Simulation summary

Q: What does r²SCAN give for Gd₄Zn₅Ge₆ (space group Cmc2₁)?
A: The avg. Bader vol. (Gd) is 18.2 Å3, the avg. Bader vol. (Zn) is 16.0 Å3 and the avg. Bader vol. (Ge) is 25.1 Å3.

Task: estimate the r²SCAN + spin-orbit coupling result for LaCuHf₂N₄ (space group Cmcm).
Answer: valence-band spin splitting 0.00 meV, linear-in-k valence-band spin-splitting parameter 0.00 eV Å, spin splitting of the conduction band 0.00 meV and spin-splitting strength α in the conduction band 0.00 eV Å

Q: What does r²SCAN give for imiterite (Ag₂HgS₂) (space group P2₁/c)?
A: The electron DOS mass m_de is 0.19 mₑ, the effective density of states in the conduction band at 300 K is 2e+18 cm⁻³, the energy separation to the next conduction band is 1.69 eV, the hole effective mass m_h* is 1.3 mₑ, the hole DOS mass m_dh is 2.2 mₑ and the effective density of states in the valence band at 300 K is 7.9e+19 cm⁻³.

Task: estimate the r²SCAN result for SrZnC (space group C2/m).
Answer: unscreened Drude plasma energy 4.21 eV, smallest principal Drude plasma energy ħω_p 0.95 eV, energy of the lowest plasmon mode 3.57 eV, above-plasmon transparency window width 0.00 eV, quasi-static Q_LSPR (−ε_1/ε_2) at 633 nm 0.74 and solar absorptance at zero transmittance 45 %

Q: What does r²SCAN give for Sc₃MgO (space group Pm) (remark: metallic, and in good metals electrons carry most of the heat)?
A: The B/G ratio is 1.85, the v_l is 6.08 km s⁻¹, the transverse elastic wave velocity v_t is 3.40 km s⁻¹, the average speed of sound is 3.79 km s⁻¹, the θ_Debye is 416 K and the κ_min is 0.98 W/(m·K).

Q: What does r²SCAN+rVV10 give for C₅H₉LiO₂ (space group P2₁/c)?
A: The elastic stiffness constant C44 is 7.7 GPa, the elastic stiffness constant C55 is 5.7 GPa, the elastic stiffness constant C66 is 7.0 GPa, the elastic stiffness constant C15 is -4.0 GPa, the elastic stiffness constant C25 is -0.4 GPa and the elastic stiffness constant C35 is 0.0 GPa.

Task: estimate the r²SCAN+rVV10 result for ZrTe₂ (space group C2/m).
Answer: volume 26.7 Å³ per atom

Q: What does r²SCAN + spin-orbit coupling give for TaTcS₄ (space group Pm)?
A: The valence-band spin splitting is 0.00 meV, the linear-in-k valence-band spin-splitting parameter is 0.10 eV Å, the spin splitting of the conduction band is 32 meV and the spin-splitting strength α in the conduction band is 0.12 eV Å.

Q: What does r²SCAN give for BiAmO₃ (space group C2/m)?
A: The per-atom electron population of the occupied Bi(6s) states is 1.6, the mean energy of the filled bismuth 6s states measured from the valence band edge is -10.32 eV, the per-atom electron population of the occupied Bi(6p) states is 1.5, the mean energy of the filled bismuth 6p states measured from the valence band edge is -5.35 eV, the per-atom electron population of the occupied Am(6d) states is 1.1 and the mean energy of the filled americium 6d states measured from the valence band edge is -4.72 eV.

Task: estimate the r²SCAN+rVV10 result for C14H16CuN8O10 (space group P-1).
Answer: elastic stiffness constant C45 -11.3 GPa, elastic stiffness constant C46 1.3 GPa and elastic stiffness constant C56 -2.7 GPa

Q: What does r²SCAN give for HfRhIn5 (space group P4/mmm)?
A: The interband contribution to ε_2 at 3 eV is 17 and the interband contribution to ε_2 at 5 eV is 8.0.

Q: What does r²SCAN+rVV10 give for BaTeS2 (space group Imm2)?
A: The E_f is -1.23 eV per atom.

Task: estimate the r²SCAN+rVV10 result for Rb₂SrSn₂Te₄ (space group C2/m).
Answer: per-atom electron population of the occupied Rb(4p) states 6.0, mean energy of the filled rubidium 4p states measured from the valence band edge -11.81 eV, per-atom electron population of the occupied Sn(5s) states 1.7, mean energy of the filled tin 5s states measured from the valence band edge -6.54 eV, per-atom electron population of the occupied Sn(5p) states 2.2 and per-atom electron population of the occupied Te(5s) states 1.8

Task: estimate the r²SCAN result for Ca₅Zn₄ (space group P2₁/c).
Answer: (ρλ)_max (worst transport axis) 24.8 ×10⁻¹⁶ Ω m²

Q: What does HSE give for melilite-type Na₂LiBe₂F₇?
A: The calculated E_g^dir is 9.74 eV and the calculated E_g (with SOC) is 9.43 eV.

Q: What does r²SCAN+rVV10 give for C₆H₁₈Cl₄CoN₂ (space group P1̄)?
A: The electric field gradient V_zz at Co is 1.21 ×10²¹ V/m², the (V_xx − V_yy)/V_zz at the Co site is 0.61, the magnitude of e²qQ/h at the Co site is 12.3 MHz and the highest-frequency Co NQR line is 2.54 MHz.

Q: What does r²SCAN+rVV10 give for ordered BaSe₀.₇₅S₀.₂₅ (space group R3̄m)?
A: The rate of change of the band gap with pressure is -37.6 meV/GPa, the calculated ∂E_g/∂(ln V) is 1.58 eV, the calculated derivative of the smallest direct gap with respect to ln V is 2.04 eV and the B is 42.1 GPa.

Task: estimate the r²SCAN result for Sc₂Mn₃RhSi₄ (space group P4̄m2).
Answer: smallest silicon–silicon separation d_min 2.33 Å, minimum manganese–silicon bond distance d_min 2.36 Å, minimum rhodium–silicon bond distance d_min 2.39 Å and minimum scandium–silicon bond distance d_min 2.92 Å

Task: estimate the r²SCAN+rVV10 result for Y₅BiSe₅ (space group C2/m).
Answer: width of the hyperbolic region 0.00 eV and average imaginary part of the interband relative permittivity (800–2500 nm) 4.5

Q: What does r²SCAN+rVV10 give for cubic Cs₂AgSbBr₆?
A: The energy separation between the two highest valence bands is 1.08 eV.

Q: What does r²SCAN shifted to the HSE06 gap give for CeZnN₂ (space group R3̄m)?
A: The long-wavelength index of refraction is 2.59, the optical dielectric constant is 6.73, the index of refraction n for 589 nm light is 2.83, the birefringence in the long-wavelength limit is 0.024, the optical birefringence at 589 nm is 0.032 and the direct optical absorption onset E_onset at 1 μm⁻¹ is 2.89 eV.

Q: What does r²SCAN+rVV10 shifted to the HSE06 gap give for K₆PuBr₈ (space group R3̄)?
A: The ordinary index n_o at 589 nm (E ⊥ c) is 1.87 and the c-axis refractive index at 589 nm is 1.90.

Q: What does r²SCAN give for SrPd₄Ag₂ (space group I4/mmm)?
A: The wavelength of the reflectance dip is 460 nm and the minimum reflectance of the dip is 42 %.

Task: estimate the r²SCAN result for AlZr₄S₈ (space group F4̄3m).
Answer: magnetic moment per atom 0.00 μB/atom

Task: estimate the r²SCAN result for Zr4AlSi (space group P4/mcc).
Answer: N(E_F) 0.73 per eV per atom

Task: estimate the r²SCAN result for Y₃BS₆ (space group Cmc2₁).
Answer: E_above_hull 49 meV per atom, cohesive energy 5.51 eV per atom and D_calc 3.62 g/cm^3

Task: estimate the r²SCAN result for MnPdAu₂ (space group I4̄m2).
Answer: magnitude of e²qQ/h at the Pd site 45.1 MHz and highest-frequency Pd NQR line 13.5 MHz

Q: What does r²SCAN+U give for NiBO₃ (space group R3̄c)?
A: The real part of the relative permittivity at 633 nm is 0.50 and the dielectric loss factor ε″ at 633 nm wavelength is 4.1.

Task: estimate the r²SCAN result for Ca₃Co₂Ga₇ (space group Cmmm).
Answer: mean atoms-in-molecules (AIM) charge on Ca 1.32 e, mean atoms-in-molecules (AIM) charge on Co -0.64 e and mean atoms-in-molecules (AIM) charge on Ga -0.38 e

Q: What does r²SCAN+rVV10 shifted to the HSE06 gap give for LiCaAcSe₃ (space group P2₁/m)?
A: The long-wavelength index of refraction is 2.34, the optical dielectric constant is 5.47, the index of refraction n for 589 nm light is 2.47, the birefringence in the long-wavelength limit is 0.078, the optical birefringence at 589 nm is 0.097 and the direct optical absorption onset E_onset at 1 μm⁻¹ is 3.03 eV.

Task: estimate the r²SCAN result for Mg₅Ni₄Cu (space group P4/mmm).
Answer: (ρλ)_max (worst transport axis) 16.3 ×10⁻¹⁶ Ω m²

Task: estimate the r²SCAN+rVV10 result for CdGe3Br8 (space group R-3m).
Answer: per-atom electron population of the occupied Cd(4d) states 10, mean energy of the filled cadmium 4d states measured from the valence band edge -7.94 eV, per-atom electron population of the occupied Ge(4s) states 2.0, mean energy of the filled germanium 4s states measured from the valence band edge -6.04 eV, per-atom electron population of the occupied Ge(4p) states 1.6 and per-atom electron population of the occupied Br(4p) states 5.3